Calculated properties

[HSE06 defect energies in mass action] 4H polytype of SiC containing 10^20.5 Al atoms/cm³ and 10^17.2 Sn atoms/cm³ as dopants after growth at 2200 °C in a 10^−1 bar hydrogen ambient with anion share 1 (remark: hydrogen from H2 or its compound with the anion, whichever gives it the lower chemical potential): log₁₀ of the hole density in cm⁻³ = 19.75, supersaturation Δμ = 0.206 eV
[r²SCAN] Ba2ScSn2 in No. 65: formation energy per atom = -0.72 eV/atom
[r²SCAN] LaN2Ni2Sr in No. 31: net spin moment = 0.00 μB/atom
[r²SCAN+rVV10] MgCd2I6 in P-31m: E_exfol = 12.1 meV/Å^2